First-principles data

Compound	Theory	Remark	Result
crystalline Au3Ta electrode on a-HfO2	r²SCAN	a learned potential made the glass	work function of the separated electrode 4.717 eV; work of separation with slabs frozen at the interface geometry 2.310 J m-2
GdScO3(100)/perovskite CaSnO3(100) heterojunction	r2SCAN+rVV10 with HSE06 band edges	4f levels left out	valence-band edge of the film above that of the substrate 0.55 eV; conduction-band edge of the film above that of the substrate 2.63 eV
ErSb(100)/SiC(100) [F-43m]	r2SCAN+rVV10	-	shortest nearest-neighbor distance across the interface 2.20 Å; interface dipole (ID) -2.20 eV
RuO2(100)/CaZnF4(001)	r2SCAN+rVV10	-	shortest nearest-neighbor distance across the interface 1.95 Å; interface dipole (ID) 0.10 eV
Cu2CdGeSe4(001)/SrSnO3(010)	r2SCAN+rVV10	-	separation work 0.83 J m-2; shortest nearest-neighbor distance across the interface 2.02 Å; interface dipole (ID) -0.42 eV
InSe(0001) [P6_3/mmc]/SrSiO3(11-1)	r2SCAN+rVV10	-	separation work 0.26 J m-2; shortest nearest-neighbor distance across the interface 2.23 Å; interface dipole (ID) 0.27 eV
BaZrO3(100)/TeO3(10-11)	r2SCAN+rVV10	-	separation work 1.24 J m-2; shortest nearest-neighbor distance across the interface 1.88 Å; interface dipole (ID) -1.13 eV
P63mc CdSe(11-20) on P21/c La2SiO5(100)	r2SCAN+rVV10 with HSE06 band edges	-	valence-band edge of the film above that of the substrate 1.84 eV; conduction-band edge of the film above that of the substrate -2.94 eV
WP2 on c-BN(001)	r²SCAN	-	specific interface energy γi 4.75 J m-2
1L-SnS/1L-BiOBr	HSE06 with r2SCAN's spin-orbit shift	-	computed bandgap of the bottom layer 3.083 eV; computed bandgap of the top layer 2.126 eV
F-43m CdTe(110) on P-4m2 InGaSb2(100) [zincblende (110)], fit 3	r2SCAN+rVV10	-	separation work 0.44 J m-2; distance between the closest film and substrate atoms 2.55 Å; interfacial dipole step Δ_dip -0.03 eV
amorphous Zr0.8Ca0.2O1.8 on GaN	r2SCAN with hybrid band edges	a learned potential made the glass	hole barrier height 1.137 eV
Si(110)/Ga2AsP(112) [zincblende (110)], lattice match 2	r2SCAN+rVV10	-	separation work 2.61 J m-2; distance between the closest film and substrate atoms 2.30 Å; interfacial dipole step Δ_dip 0.19 eV
MoSe2 on SnSb2Te4	r2SCAN+rVV10	-	binding energy between the layers 15.81 meV/Å²; interface spacing 3.575 Å; interfacial dipole shift 0.038 eV
SrCl2(111)/LiB3O5(210)	r2SCAN+rVV10	-	separation work 0.53 J m-2; shortest nearest-neighbor distance across the interface 1.96 Å; interface dipole (ID) -0.11 eV
R3c LiTaO3(11-20) on Fm-3m Ni(100)	r2SCAN+rVV10	this method missed its lab check	out-of-plane static permittivity of the film's bulk crystal 37.6; bulk ε∞ of the film material along the surface normal 4.67